Computed values

When Nᵢ in 4H-SiC (4H host, orientation-averaged, defect in the -1 charge state, scattering by free electrons and holes omitted) is calculated with PBEsol (partly with r²SCAN force constants) + T-matrix and Boltzmann transport (remark: the same calculation in r2SCAN missed its lab check on dopants that give free carriers; the defect's scattering is probably a little low; rough, as it's largely extrapolated to long waves; from a small supercell, whose images affect the defect strongly), the lattice thermal conductivity at 300 K for a defect concentration of 1 × 10²¹ cm⁻³ is 54.9 W m⁻¹ K⁻¹.
When the N(O)–N(O) center in monoclinic ZrO₂ (charge -1, spin 1/2, on the O site with 4 Zr at a mean 2.21 Å and the O site with 4 Zr at a mean 2.21 Å, about Ci symmetry, nucleus: Zr with 5 O at 2.07 to 2.30 Å and 2 N at 2.12 to 2.26 Å, 2.12 Å from the atom with the most spin, mean of 2 alike) is calculated with HSE06 (remark: this charge is never the stable one; the sign means little, as η is near 1), the ⁹¹Zr quadrupole coupling constant C_Q is 31.0 MHz and the asymmetry parameter η is 0.95.
We ran r²SCAN+rVV10 on the etch step *AsH2 + *AsH → *As + AsH3(g) (AsH3 forming from AsH2 and a neighbouring AsH; once the site has reacted with 3 HCl) on bare (110) surface of In₀.₅Ga₀.₅As (simulation box with 1.46 nm² in-plane area) (remark: not checked against measurements; a higher saddle may lie on the way; the alloy is an ordered stand-in; the initial surface may have a lower form; the product's form varies between like surfaces; the saddle covers only a later part of the step; the saddle covers only part of the step) and found that its reverse barrier height measured from the adsorbed product state is 0.56 eV.
We ran r2SCAN on the Sr(Hf)–Hᵢ center in HfO₂ (hafnium oxide) (#29) (charge -1, C1 symmetry, local vibrational mode: the highest of 3, mainly a stretch of O-H) (remark: the structure may be metastable in r2SCAN) and found that its wave number within the harmonic approximation is 3586 cm⁻¹, its harmonic vibrational frequency of the deuterated defect (H → D) is 2609 cm⁻¹ and its harmonic LVM frequency with one ¹⁶O located 0.97 Å from the defect H replaced by ¹⁸O is 3574 cm⁻¹.
When cyclo[CCH₂CHCHCCHCHCH]* on Rh(100) is calculated with rev-vdW-DF2 (remark: this method missed its lab check), the formation energy relative to CH₄(g) and H₂(g) is 6.94 eV.
We ran PBE0-D3(BJ)/SMD//B3LYP-D4 on the aqueous cleavage of the Si-O bond of Si(OH)3-OH by water (helped by ethylenediamine) (3 extra explicit H2O, [etchant] = 1 M, associative pathway) (remark: this method missed its lab check; the change with temperature is unreliable) and found that its log10 of the pseudo-first-order Eyring rate constant per bond in s⁻¹ at 80 °C and 1 mol/L etchant is 3.8.
When the band of the Si-O stretch of O bonded to Hf and Si (mixed with the C-C stretch of CH3 bonded to C; the higher in wavenumber of 2 such; one mode per cell) at the reacting site before the step (O)2Hf(NEtMe)2* + H2O → (O)2Hf(NEtMe)(OH)* + HNEtMe (earlier: Hf(NEtMe)4 binds at O-H and loses NEtMe as HNEtMe, then the grafted group loses NEtMe as HNEtMe to another O-H) on amorphous SiO₂ with a surface OH density of 4.1 nm⁻² (computational cell 1.5 nm² in area) is calculated with r²SCAN+rVV10 (remark: not checked against measurements; one small patch, and a learned potential made the glass), the surface-normal component of the infrared intensity per cell is 100 km/mol.
When a C atom (bonded to 3 C and Ru) of intact adsorbed Ru(EtCp)2 on bare Cu(100) (coverage 0.99 per nm²) is calculated with r²SCAN on r²SCAN+rVV10 geometries (remark: partly dissociated, with a bond stretched by over 18%), the ground-state q_Bader(C) is -0.14 e, the final-state partial charge on C from Bader analysis, including the charge of the core hole is -1.19 e and the Bader electrons gained by the adsorbate upon core-hole creation (overestimates the charge transfer) is 0.86.
We ran HSE06 on the Al(Ge)–N(Ge) center in Ge (at the measured lattice, charge -1, spin 1/2, about Cs symmetry, nucleus: Ge with 3 Ge at 2.45 to 2.46 Å, with the most spin) (remark: this charge is never the stable one) and found that its N↑ − N↓ in the atom's Voronoi cell is 0.421 electrons, its PAW-sphere s spin population of the atom is 0.057 electrons, its p-orbital spin population in the atom's PAW sphere is 0.190 electrons and its N_d↑ − N_d↓ in the atom's PAW sphere is -0.001 electrons.
We ran HISS on an O vacancy in amorphous In-Ge oxide (In:Ge = 5:1) (Fermi level at the conduction band minimum, against ½O2) (remark: a learned potential made the glass; not checked against measurements) and found that its standard deviation of the formation energy over sites, charge state +2 is 0.74 eV.
When C at an interstitial site near the interface between (0001)-oriented 4H-SiC and its Al₂O₃ overlayer (0.6 Å into the amorphous Al2O3 from interface 2, the C face, (000-1), of 4H-SiC against Al2O3, bonded to 1 C + 1 O at charge +2, bonded to 1 Al + 1 C + 1 O at charge -4, Fermi level at the VBM of 4H-SiC, against graphite) is calculated with r2SCAN (remark: one site in one model; includes a wider rearrangement of the stack; not checked against measurements), the E_form(q = 0) is -0.16 eV and the E_form(q = -1) is 2.29 eV.
We ran r2SCAN on the Ag(Zn)–V(O) center in ZnO (zinc oxide) (spin magnetic moments of 1 and 0 μB in charge states +2 and +1, respectively) (remark: one vibration describes it poorly; one charge would lose its carrier to a band; from an extrapolated curve; such values missed their lab check) and found that its Huang–Rhys factor on the q = +2 potential energy surface, starting from the q = +1 structure is 44.